Within harmonic transition-state theory on RPBE//rev-vdW-DF2, the reaction MoOI4* → MoOI3* + I* on Mo/Si-terminated tetragonal MoSi2(110) is found to have a log10 of the forward rate constant in s⁻¹ (200 °C) of 10.9, a log10 of the forward rate constant in s⁻¹ (300 °C) of 11.2, a log10 of the forward rate constant in s⁻¹ (400 °C) of 11.4, a log10 of the backward rate constant in s⁻¹ (300 °C, per site at unit coverages) of 4.8 and a log10 of the reaction probability per collision from the gas (300 °C) of 0.0.
the reaction HCOOH* → HCO* + OH* on Rh(111) precovered with 1.3 (Cp) per nm² (1.57 nm² cell) was studied in harmonic transition-state theory on RPBE//rev-vdW-DF2, where its log10 of the forward rate constant in s⁻¹ (200 °C) equals 4.8, its log10 of the forward rate constant in s⁻¹ (300 °C) equals 6.0, its log10 of the forward rate constant in s⁻¹ (400 °C) equals 6.9 and its log10 of the backward rate constant in s⁻¹ (300 °C, per site at unit coverages) equals 8.8.
Within harmonic transition-state theory on optB88-vdW//rev-vdW-DF2, Ta(HCl)NCl₄* decomposition to TaNCl₄* and HCl* over the N-terminated (101̄1) facet of epsilon-TaN (remark: the same calculation in rev-vdW-DF2 missed its lab check on barriers; no saddle, as the path falls straight to the products; a reactant or product has no intact minimum; further bonds break past the saddle) is found to have a log10 of the forward rate constant in s⁻¹ (200 °C) of 11.2, a log10 of the forward rate constant in s⁻¹ (300 °C) of 11.5 and a log10 of the forward rate constant in s⁻¹ (400 °C) of 11.8.
Within harmonic transition-state theory on rev-vdW-DF2, the reaction Ti(cyclo[CCHCHCHCH])(Cp)* → Ti(Cp)* + cyclo[CCHCHCHCH]* on Si/Ti-terminated Ti5Si3(0001) (remark: this method missed its lab check on barriers; the program warned about an electronic state; an adsorbate's ring lies on the surface, and has nearly left its metal; the path may rise further; only an estimate, as no saddle converged) is found to have a log10 of the forward rate constant in s⁻¹ (200 °C) of 6.1, a log10 of the forward rate constant in s⁻¹ (300 °C) of 7.2 and a log10 of the forward rate constant in s⁻¹ (400 °C) of 7.9.
the reaction Ru(acac)3* + H* → Ru(acac)2* + Hacac* on Al/Ru-terminated RuAl(110) (Hacac: acetylacetone (enol), acac: acetylacetonate) was studied in harmonic transition-state theory on optB88-vdW//rev-vdW-DF2 (remark: the same calculation in rev-vdW-DF2 missed its lab check on barriers; the path may rise further; the barrier may be far too high, as the path may not begin at the reactant's lowest pose; only an estimate, as no saddle converged), where its log10 of the forward rate constant in s⁻¹ (200 °C, per site at unit coverages) equals -12.3, its log10 of the forward rate constant in s⁻¹ (300 °C, per site at unit coverages) equals -8.1, its log10 of the forward rate constant in s⁻¹ (400 °C, per site at unit coverages) equals -5.2 and its log10 of the backward rate constant in s⁻¹ (300 °C, per site at unit coverages) equals -5.9.
Within harmonic transition-state theory on r2SCAN+rVV10//rev-vdW-DF2, the reaction Ir(MeCp)(chd)* → Ir(MeCp)* + chd* on Ir(211) precovered with 1.6 (MeCp) per nm² (1.82 nm² cell, chd: 1,3-cyclohexadiene) (remark: the same calculation in rev-vdW-DF2 missed its lab check on clean surfaces' barriers; an adsorbate's ring lies on the surface, and has nearly left its metal; may be too fast, as any rise to the separated fragments isn't counted) is found to have a log10 of the forward rate constant in s⁻¹ (200 °C) of 0.1, a log10 of the forward rate constant in s⁻¹ (300 °C) of 2.5 and a log10 of the forward rate constant in s⁻¹ (400 °C) of 4.2.
Within harmonic transition-state theory on r2SCAN+rVV10//rev-vdW-DF2, the elementary step CH₂NH₂* → CHNH₂* + H* on the Al/Cu-terminated θ-CuAl₂(101) surface (remark: the same calculation in rev-vdW-DF2 missed its lab check on barriers) is found to have a log10 of the forward rate constant in s⁻¹ (200 °C) of 0.7, a log10 of the forward rate constant in s⁻¹ (300 °C) of 2.8, a log10 of the forward rate constant in s⁻¹ (400 °C) of 4.3 and a log10 of the backward rate constant in s⁻¹ (300 °C, per site at unit coverages) of 6.3.
Within harmonic transition-state theory on RPBE//rev-vdW-DF2, the CH₃CHO* → CH₃CO* + H* step on the (001) face of Al/Cu-terminated η2-CuAl, indexed with b < c < a is found to have a log10 of the forward rate constant in s⁻¹ (200 °C) of 6.8, a log10 of the forward rate constant in s⁻¹ (300 °C) of 7.8, a log10 of the forward rate constant in s⁻¹ (400 °C) of 8.6, a log10 of the backward rate constant in s⁻¹ (300 °C, per site at unit coverages) of 9.8 and a log10 of the reaction probability per collision from the gas (300 °C) of -0.2.
Within harmonic transition-state theory on optB88-vdW//rev-vdW-DF2, CH₃CH₂I* dissociation to CH₂CH₂I* + H* on C₂H₅/Ru(0001) with 4.9 C₂H₅ species/nm² (periodic surface cell of 1.02 square nanometres) (remark: the same calculation in rev-vdW-DF2 missed its lab check on clean surfaces' barriers; the layer has a lower arrangement that the search missed; the barrier may be too high, as the path starts above the reactants' lowest state; the search may have missed a lower arrangement of the layer) is found to have a log10 of the forward rate constant in s⁻¹ (200 °C) of 1.5, a log10 of the forward rate constant in s⁻¹ (300 °C) of 3.3 and a log10 of the forward rate constant in s⁻¹ (400 °C) of 4.6.
Within harmonic transition-state theory on rev-vdW-DF2, the reaction Sc(CH3C(O)CHC(CH2)O)* → Sc* + CH3C(O)CHC(CH2)O* on Sc/Si-terminated ScSi(010) (axes c < a < b) (remark: this method missed its lab check on barriers; the saddle has no imaginary mode on a rigid slab) is found to have a log10 of the forward rate constant in s⁻¹ (200 °C) of -7.1, a log10 of the forward rate constant in s⁻¹ (300 °C) of -3.5, a log10 of the forward rate constant in s⁻¹ (400 °C) of -0.9 and a log10 of the backward rate constant in s⁻¹ (300 °C, per site at unit coverages) of 9.2.
CH₃OH* dissociation to CH₃O* + H* on CO/Mo(110) with 7.1 CO species/nm² (periodic surface cell of 1.12 square nanometres) was studied in harmonic transition-state theory on rev-vdW-DF2 (remark: this method missed its lab check on clean surfaces' barriers; the barrier may be too high, as the path starts above the reactants' lowest state), where its log10 of the forward rate constant in s⁻¹ (200 °C) equals 9.1, its log10 of the forward rate constant in s⁻¹ (300 °C) equals 9.8, its log10 of the forward rate constant in s⁻¹ (400 °C) equals 10.4 and its log10 of the backward rate constant in s⁻¹ (300 °C, per site at unit coverages) equals 0.2.
the reaction Ni(dmap)2* → Ni(CH3N(CH3)CH2C(CH3)O)(dmap)* + H* on Ni/Si-terminated NiSi(111) precovered with 2.6 H per nm² (1.54 nm² cell, dmap: 1-dimethylamino-2-propoxide) was studied in harmonic transition-state theory on rev-vdW-DF2 (remark: this method missed its lab check on clean surfaces' barriers; the layer rearranges into a higher form than its reference, and a lower one may exist; may be too fast, as any rise to the separated fragments isn't counted), where its log10 of the forward rate constant in s⁻¹ (200 °C) equals -4.2, its log10 of the forward rate constant in s⁻¹ (300 °C) equals -1.2, its log10 of the forward rate constant in s⁻¹ (400 °C) equals 0.9 and its log10 of the reaction probability per collision from the gas (300 °C, if the layer doesn't block it) equals 0.0.
the reaction Ti(CH3)2Cp2* → Ti(CH3)2(Cp)* + (Cp)* on Si-terminated C49-TiSi2(021) (axes a < c < b) was studied in harmonic transition-state theory on optB88-vdW//rev-vdW-DF2 (remark: the same calculation in rev-vdW-DF2 missed its lab check on barriers; the path may rise further; the barrier may be far too high, as the path may not begin at the reactant's lowest pose; only an estimate, as no saddle converged), where its log10 of the forward rate constant in s⁻¹ (200 °C) equals -0.3, its log10 of the forward rate constant in s⁻¹ (300 °C) equals 2.2, its log10 of the forward rate constant in s⁻¹ (400 °C) equals 4.0, its log10 of the backward rate constant in s⁻¹ (300 °C, per site at unit coverages) equals 1.6 and its log10 of the reaction probability per collision from the gas (300 °C) equals -5.1.
Within harmonic transition-state theory on rev-vdW-DF2, the reaction CH3N(CH2)NH* → CH3N(CH)NH* + H* on Pt(111) (remark: this method missed its lab check on barriers) is found to have a log10 of the forward rate constant in s⁻¹ (200 °C) of 9.3, a log10 of the forward rate constant in s⁻¹ (300 °C) of 10.3, a log10 of the forward rate constant in s⁻¹ (400 °C) of 11.0 and a log10 of the backward rate constant in s⁻¹ (300 °C, per site at unit coverages) of 7.7.
the dissociation of SiH₃Cl* into SiH₃* and Cl* on the Si-terminated HfSi(210) surface (lattice parameters b < c < a) was studied in harmonic transition-state theory on optB88-vdW//rev-vdW-DF2 (remark: the same calculation in rev-vdW-DF2 missed its lab check on barriers; it probably has a faster way to split), where its log10 of the forward rate constant in s⁻¹ (200 °C) equals 12.5, its log10 of the forward rate constant in s⁻¹ (300 °C) equals 12.6, its log10 of the forward rate constant in s⁻¹ (400 °C) equals 12.6, its log10 of the backward rate constant in s⁻¹ (300 °C, per site at unit coverages) equals 7.9 and its log10 of the reaction probability per collision from the gas (300 °C) equals 0.0.
the reaction AlH(CH3)2* → Al(CH3)2* + H* on Al-terminated Al3Ta(110) precovered with 8.6 Cl per nm² (1.4 nm² cell) was studied in harmonic transition-state theory on rev-vdW-DF2 (remark: this method missed its lab check on clean surfaces' barriers; the surface itself rearranges; the layer rearranges into a lower form than its reference; the layer has a lower arrangement that the search missed; counts from the reactant's rearranged layer; may include a further rebuilding of the surface; the barrier may be too low, as DFT didn't follow the whole path), where its log10 of the forward rate constant in s⁻¹ (200 °C) equals 12.6, its log10 of the forward rate constant in s⁻¹ (300 °C) equals 12.7 and its log10 of the forward rate constant in s⁻¹ (400 °C) equals 12.8.